DFT results

1. substitutional La at the Al site in amorphous Al2O3 between two Mo(110) electrodes, 5.6 Å from the electrode's outer plane at interface 1, in the amorphous Al2O3, at a site bonded to 4 O, 8.9×10¹³ per cm²: r2SCAN meta-GGA (remark: one site in one model; includes a wider rearrangement of the stack; not checked against measurements) formation energy at the electrode's Fermi level (against double hcp La and fcc Al) -1.43 eV
2. isolated slab of 4 cation layers cleaved from bulk rutile TiO2 (P42/mnm) along the (110) plane, 2×1 cell, with 1 NH3 taken up on each face per 38 Å² cell: r²SCAN+rVV10 (remark: not checked against measurements) change from the bulk in the spacing between cation layers 1 and 2 (counted from the surface, mean of both faces) 0.3 %, change from the bulk in the spacing between cation layers 2 and 3 (counted from the surface, mean of both faces) 2.9 %
3. (111) surface of TiN with a full oxygen overlayer where the next nitrogen layer would lie and hydrogen on every third oxygen atom, C atom (bonded to 3 F and C; one of 2 alike) of intact adsorbed hexafluoroacetylacetone (enol), coverage 1.08 per nm²: PBEsol ΔSCF on r²SCAN+rVV10 geometries (remark: not checked against measurements; an idealized termination; a bond of the surface opens) core-level C 1s binding-energy shift (relative to C bonded to 3 F and C in gaseous Hhfac, 1.32, 1.34, 1.35 and 1.54 Å from its heavy neighbours, after adding the adsorbate-free surface's work function) -3.37 eV
4. (11-20) slab in vacuum with 10 cation layers cleaved from bulk wurtzite ZnO (space group P6_3mc), with 3 H2O taken up on each face per 29 Å² cell: one-shot HSE06 on r²SCAN+rVV10 orbitals and geometries (remark: not checked against measurements) energy relative to the bulk wurtzite (P63mc) phase and free H2O at 0 K -74.1 meV per cation
5. slab model of the cubic HfO2 (110) surface (Fm-3m, free-standing, 5 cation layers), bare, held to its symmetry: HSE06 on r²SCAN+rVV10 geometries (remark: not checked against measurements; keeps its phase only while its symmetry is held; the k-mesh can miss a band edge) ionisation energy (mean of both faces) 5.57 eV, electron affinity (mean of both faces) 1.36 eV, computed band gap (counting any surface states) 4.21 eV
6. GaInZnO4 [R3m, no. 160], point defect W_Ga: DD-RSH-CAM (remark: spin-orbit coupling matters here, and is left out; less sure for a partly filled d or f shell; the host's gap may be too wide) transition level above valence band (+3/+2) 2.96 eV, transition level below conduction band (+3/+2) 1.50 eV, transition level above valence band (+2/+1) 3.82 eV, transition level below conduction band (+2/+1) 0.65 eV
7. monoclinic Ga2O3, point defect As_i, in the lowest form on its migration path: r2SCAN meta-GGA (remark: a rival form or path lies close; not checked against measurements) lowest principal value of the elastic dipole (positive if it expands the crystal) (charge +3, Fermi level at the valence band top) 21.3 eV, middle principal value of the elastic dipole (positive if it expands the crystal) (charge +3, Fermi level at the valence band top) 22.8 eV, highest principal value of the elastic dipole (positive if it expands the crystal) (charge +3, Fermi level at the valence band top) 25.6 eV
8. GaPdLi2 [F-43m, no. 216]: GGA-PBEsol lattice constant a 6.0109 Å
9. single Sn atom adsorbed on bare Si(100) in the p(2×2) asymmetric-dimer reconstruction, unreacted with the surface: r²SCAN+rVV10 (remark: this method missed its lab check; may include a change of the surface itself) binding energy against the free atom (positive if bound) 3.48 eV
10. cobalt at a Σ5 coincidence-site-lattice symmetric tilt boundary in fcc Ir, (210) plane and [001] tilt axis, substituting for Ir, 3.03 solute atoms per nm²: r2SCAN meta-GGA shortest Co-Ir distance 2.35 Å, Bader charge of the Co solute 0.56 e, expansion normal to the boundary, relative to the clean one -0.12 Å, magnetic moment of the Co solute 1.97 μB
11. CH3NCCH2 on Ru(10-11): RPBE//rev-vdW-DF2 (remark: the same calculation in rev-vdW-DF2 missed its lab check) adsorption energy (negative if bound) -2.14 eV, formation energy (against CH4(g), NH3(g) and H2(g)) 3.23 eV
12. Mo(PF2)(PF3) adsorbed on Mo(110): rev-vdW-DF2 (remark: this method missed its lab check; some starts fell apart, so it may be short-lived) formation energy (against Mo(s), HF(g), PH3(g) and H2(g)) -4.82 eV
13. Cl-for-S substitution in suspended single-layer penta-PdS2: HSE06 hybrid DFT (remark: such values missed their lab check) transition level above valence band (+1/0) -0.12 eV, transition level below conduction band (+1/0) 2.30 eV, transition level relative to the vacuum level (+1/0) -6.32 eV, transition level above valence band (0/-1) 1.77 eV, transition level below conduction band (0/-1) 0.42 eV, transition level relative to the vacuum level (0/-1) -4.44 eV
14. the reaction CH2OH* → CHOH* + H* on Si-terminated Mo5Si3(110): optB88-vdW//rev-vdW-DF2 (remark: the same calculation in rev-vdW-DF2 missed its lab check; the barrier may be too low, as DFT didn't follow the whole path) activation barrier from the adsorbed reactant 0.71 eV
15. aqueous-phase reaction of In(OH)2(OIn(OH)2(H2O))(H2O) with NH2OH to give In(OH)2(ONH2)(H2O) and In(OH)3(H2O), undissociated molecules at 1 mol/L in pure water, no explicit solvent: LC-ωPBE-D3(BJ)/SMD//B3LYP-D4 (remark: checked against only a few measurements) Gibbs energy of reaction at 25 °C 17.6 kJ/mol
16. the intermediate in the aqueous cleavage of the Si-Si bond of SiH-Si across the dimer of a nine-atom cage cut from Si(100) and capped with H (a cluster model of silicon) by HF, 3 further explicit waters, etchant at 1 mol/L, direct path with no adduct; at this point: with the bond broken and a new group on the center: ωB97M-V/SMD//B3LYP-D4 intrinsic atomic orbital charge on the central Si 0.72 e, intrinsic atomic orbital charge on the leaving Si -0.37 e, Si-F Wiberg bond order (new bond) 0.58
17. Si–C bond hydrolysis of the low-k SiCOH model cluster Si(CH3)3-CH3 in liquid water, 3 further explicit waters, in pure water, dissociative path: DLPNO-CCSD(T)/CBS//B3LYP-D4 plus ωB97M-V/SMD solvation (remark: this method missed its lab check) Gibbs energy of the reactant complex relative to the separated reactants (25 °C) 23.8 kJ/mol, Gibbs energy of the first transition state relative to the separated reactants (Si-C breaks and H transfer, 25 °C) 233.0 kJ/mol, Gibbs energy of the intermediate relative to the separated reactants (with the bond broken and nothing in its place, 25 °C) 223.7 kJ/mol, Gibbs energy of the product complex relative to the separated reactants (25 °C) -72.7 kJ/mol
18. gas-phase abstraction Ru(EtCp)2 + OH → Ru(cyclo[C(CH2CH2)CHCHCHCH])(EtCp) + H2O: transition-state theory with Eckart tunneling on r²SCAN-D4//ωB97X-D3(BJ) (remark: not checked against measurements) log10 of the rate constant in cm³ molecule⁻¹ s⁻¹ (100 °C, high-pressure limit) -9.6, log10 of the rate constant in cm³ molecule⁻¹ s⁻¹ (200 °C, high-pressure limit) -10.1, log10 of the rate constant in cm³ molecule⁻¹ s⁻¹ (300 °C, high-pressure limit) -10.6, log10 of the rate constant in cm³ molecule⁻¹ s⁻¹ (400 °C, high-pressure limit) -10.9
19. EtSH adsorbed on bare β-Mo2N(001), coverage 0.69 per nm², reacted: split into C2H5S (on Mo) and H (on Mo), 1 S-H bond opened: rev-vdW-DF2 (remark: the same calculation in r2SCAN+rVV10 missed its lab check; the surface is metastable, as it has a lower form; other products may be lower) reactive adsorption energy from the gas (negative if exothermic) -2.84 eV
20. •Ga≡N3 defect near the Al2O3/Al0.25Ga0.75N(0001) interface, 0.9 Å into the Al0.25Ga0.75N from interface 1, the Ga face, (0001), of Al0.25Ga0.75N against Al2O3, total charge 0, reaction: Ga• + HF → Ga-F + H: r²SCAN+rVV10 (remark: one path at one site in one model; the released atom ends up bonded, not free; not checked against measurements) reverse barrier 0.62 eV
21. romarchite (SnO), point defect Si_O: DD-RSH-CAM (remark: an unsure finite-size correction; a charge may not be stable; the host's gap may be too wide; this method missed its lab check) transition level above valence band (0/-2) 0.30 eV, transition level below conduction band (0/-2) 0.20 eV
22. Al(N(CH3)2)2Cp adsorbed on Al-terminated θ-CuAl2(001): optB88-vdW//rev-vdW-DF2 (remark: the same calculation in rev-vdW-DF2 missed its lab check) formation energy (against Al(N(CH3)2)2Cp(g)) -2.74 eV, formation energy (against Al(s), CH4(g), NH3(g) and H2(g)) 6.18 eV
23. polar orthorhombic (Pca21) Hf0.5Zr0.5O2 with Ga on 6.25% of the cation sites and compensating vacancies on 1.56% of the O sites, (001) film at -3% biaxial strain, one quasi-random Hf15Zr15Ga2O63 cell, single domain, axis 1 the long one and 3 along the polarization as counted from fluorite: GGA-PBEsol (remark: not checked against measurements) elastic constant C11 422 GPa, elastic constant C22 394 GPa, elastic constant C33 424 GPa, elastic constant C23 165 GPa, elastic constant C13 133 GPa, elastic constant C12 213 GPa
24. amorphous In-Ga-Zn oxide (In:Ga:Zn = 5:1:3), 11 non-hydroxyl O atoms (those within 4 Å of the defect) at interstitial H (charge +1; as a hydroxyl; nearest metals In at 2.5 Å, In at 2.6 Å, In at 2.7 Å, In at 2.7 Å and In at 3.0 Å): r2SCAN meta-GGA (remark: not checked against measurements; a learned potential made the glass; without the cell's charged background, about 0.2 eV higher per unit of positive charge) mean initial-state O 1s binding-energy shift (relative to the same atoms without the defect) 0.16 eV
25. bare α-Al2O3(0001), surface Al atom (bonded to 3 O, and to O of the adsorbate; 0.5 Å above the adsorbate-free surface's top heavy atom) beside reacted acetic acid (split into C2H3O2 (on Al) and H (on O)), coverage 0.73 per nm²: r²SCAN ΔSCF on r²SCAN+rVV10 geometries (remark: its calibration, in a metal, may not carry over; other products may be lower) core-level Al 2p3/2 binding energy (from the vacuum level of the adsorbate-free surface, calibrated to one measured line) 78.79 eV
26. electron-attachment-induced cleavage of vapor-phase WOCl4(AsH3) into neutral WCl4(AsH3) and the atomic oxygen anion: PBE0-D3(BJ)//ωB97X-D3(BJ) (remark: not checked against measurements) thermochemical threshold energy at 0 K 4.26 eV
27. platinum adatom on a free-standing trigonal-prismatic (2H) MoSe2 monolayer: rev-vdW-DF2 (remark: not checked against measurements) binding energy of the free neutral atom to the sheet (positive if bound) 2.96 eV
28. the reaction MoO2Br2* + H* → MoO2Br* + HBr* on Si-terminated tetragonal MoSi2(112): r²SCAN+rVV10//rev-vdW-DF2 (remark: this method puts whole depositions too far uphill; the surface itself rearranges) reaction energy (each species adsorbed separately) 0.69 eV
29. gas-phase formation of the bare Sc⁺ ion via e⁻ + Sc(NH2) → Sc⁺ + NH2 + 2e⁻: ωB97M-V//ωB97X-D3(BJ) (remark: not checked against measurements) thermochemical threshold energy at 0 K 10.05 eV
30. bixbyite In2O3 [Ia-3], Si on In's site next to interstitial O, charge 0, spin 1/2, on the In site with 6 O at a mean 2.19 Å, about C1 symmetry, nucleus: O with 3 In at 2.07 to 2.25 Å and 1 O at 2.09 Å, part of the defect and with the most spin: r²SCAN on HSE06 geometries (remark: this charge is never the stable one; in a test radical the isotropic part was over 25% off the all-electron value) isotropic ¹⁷O hyperfine coupling a -96.3 MHz, axial ¹⁷O hyperfine coupling b (A∥ = a + 2b) -105 MHz
31. PbZrO3 [R3c]: HSE06 on r²SCAN+rVV10 geometries computed band gap 4.09 eV
32. Pca2_1 Hf0.5Zr0.5O2 (010) slab in vacuum (6 cation layers), polar axis c, Hf and Zr in alternate planes, with 1 × (3 O replaced by 2 N) on each face per 27 Å² cell: HSE06 on r²SCAN+rVV10 geometries (remark: not checked against measurements; the k-mesh can miss a band edge) electron affinity (from the bulk band edge, face with the higher vacuum level) 2.42 eV, electron affinity (from the bulk band edge, face with the lower vacuum level) 0.93 eV